DFT results

Y4C2SbAs (P-6m2)
functional: DFT-PBEsol
enthalpy of formation: -0.7 eV/atom

Si5CGe4 (R3m), uniaxial strain ε = -2% along [0001]
functional: GFN1-xTB (tight binding)
volume per atom: 20 Å³ per atom

Ni6In2N (Fm-3m)
functional: HISS
volume per atom: 12 Å³ per atom

Ca2CuNi2 (Immm)
functional: DFT-PBEsol
remark: without LO-TO splitting
highest-frequency Γ mode without LO–TO splitting: 235 cm-1

NaLi4NBr2 (R-3m)
functional: PBE0-1/3
minimum optical phonon frequency ω_min at the Γ point (imaginary modes negative): 69.43 cm-1

Mg6TiO8 (Fm-3m), uniaxial strain ε = +1.5% along [001]
functional: rigid-ion Morse (force field)
strain-induced change in total energy: 1.178 meV atom⁻¹
uniaxial stress (tension positive): 2.387 GPa

ZrIn6 (Fm-3m)
functional: DFT-PBEsol
remark: doubtful: two programs disagree under PBEsol
dimensionless electron–phonon coupling λel-ph: 0.973

Al2NP (Pmn21), +2% (001) biaxial strain
functional: r²SCANh
calculated minimum direct energy gap: 1.167 eV

Ta2Zr2VN5 (P-6m2)
functional: DFT-PBEsol
elastic stiffness coefficient c33: 766.4 GPa
elastic stiffness coefficient c44: 159.9 GPa
Hill-averaged Poisson ratio: 0.239
polycrystalline longitudinal sound velocity: 7.301 km s⁻¹
shear sound speed (polycrystalline): 4.276 km s⁻¹
elastic Debye temperature θD: 640.0 K

Na2AgCl3 (Immm)
functional: AFQMC
cohesive energy per atom: 3.175 eV/atom

BN (Fmm2), P = 1.5 GPa
functional: r²SCAN+rVV10
a-axis lattice constant: 2.501 Å
cell length b: 6.333 Å
cell parameter along the c axis: 4.323 Å
density: 2.408 g/cm^3
average nearest-neighbour interatomic distance: 1.442 Å
d_min(N–first shell): 1.442 Å
experimental value: BN (phase not stated) at ambient pressure: density 2.27 g/cm³ (theoretical full density, non-cubic form)

SrCa3Au4P4 (C2/m)
functional: DFT-PBEsol
volume per atom: 21 Å³ per atom

Al5Bi2As2Sb (R3m)
functional: DFT-r2SCAN
density: 4.937 g/cm^3
average nearest-neighbour interatomic distance: 2.574 Å
a-axis lattice constant: 4.277 Å
cell parameter along the c axis: 52.52 Å
average of the 4 shortest interatomic distances from the Bi site: 2.691 Å

ScTiMn4 (F-43m)
functional: optB88-vdW
DOS within ~0.2 eV of EF: 1.252 states/eV per atom
near-EF spin polarization: 35.63 %
maximum spin magnetic moment on a single atom: 0.497 μ_B

LaRh2Si2N (I4/mmm)
functional: HISS
bulk modulus: 192 GPa

Bi3InS6 (R3m), +1.5% (0001) biaxial strain
functional: DD-RSH-CAM+SOC
calculated electronic band gap: 0.8 eV

BaLaCoO4 (I4mm)
functional: mBEEF
volume per atom: 14 Å³ per atom

GeTe2 (Pbcn), +4.5% shear, axes [100] and [001]
functional: vdW-DF3-opt2
minimum optical phonon frequency ω_min at the Γ point (imaginary modes negative): 15.02 cm-1

MgHg4STe4 (I-4m2)
functional: MACE-MPA-0 (machine-learned potential)
bulk modulus: 37 GPa

La2ZrTaGe2 (Immm)
functional: optB88-vdW
enthalpy of formation: -0.6 eV/atom

NaLi2AcP2 (P-3m1), -1.5% biaxial strain in the (0001) plane
functional: DFT-r2SCAN
static dielectric constant ε0: 22

Ca2MgPAs (Cmc21), +0.8% (010) biaxial strain
functional: DFT (LDA)
volume per atom: 23 Å³ per atom

Hf2ZrN2 (R3m)
functional: PET-MAD-S 1.6 (machine-learned potential)
minimum optical phonon frequency ω_min at the Γ point (imaginary modes negative): 74.24 cm-1

LaIn2 (Fd-3m)
functional: PET-OMat-S (machine-learned potential)
volume per atom: 28 Å³ per atom

Ag3Cu (I4/mmm)
functional: r²SCAN+rVV10
enthalpy of formation: 0.1 eV/atom

Hf2SnSTe4Se (P1)
functional: DFT-PBEsol
DOS within ~0.4 eV of EF: 0.473 states/eV per atom

Pd2P (Fm-3m)
functional: DFT-r2SCAN
remark: without LO-TO splitting
highest-frequency Γ mode without LO–TO splitting: 259 cm-1

Li3BiS4 (I-42m)
functional: DFT-HSE06
elastic stiffness coefficient c33: 41.05 GPa
elastic stiffness coefficient c44: 20.52 GPa
highest Gamma-point phonon wavenumber of the calculated cell: 375.7 cm-1
Hill-averaged Poisson ratio: 0.300
polycrystalline longitudinal sound velocity: 3.804 km s⁻¹
shear sound speed (polycrystalline): 2.034 km s⁻¹

Mo2Ru3Al (P4/mmm)
functional: MS2
enthalpy of formation: -0.2 eV/atom

SiGeSe4O12 (P-1)
functional: r²SCAN+D3(BJ)
enthalpy of formation: -1.3 eV/atom

Sr2CuZnO4 (P4/mmm), lattice parameters set to Ba2CuZnO4 values
functional: DFT-PBEsol
minimum optical phonon frequency ω_min at the Γ point (imaginary modes negative): -56.71 cm-1

Sc2NiZn (Amm2), on the lattice of Y2NiZn
functional: DFT-r2SCAN
minimum optical phonon frequency ω_min at the Γ point (imaginary modes negative): 65.59 cm-1